Computed values

At the PBEsol+DMFT level, monoclinic Cr2NbSe5S [Cm] shows a maximum long-time d-shell magnetic moment in the paramagnetic phase of 2.917 Bohr magnetons and a max. d-shell μ_inst of 3.212 Bohr magnetons.

At the PBEsol+DMFT level, trigonal BiRhBaO6 [P312] shows a maximum long-time d-shell magnetic moment in the paramagnetic phase of 1.255 Bohr magnetons and a max. d-shell μ_inst of 1.819 Bohr magnetons.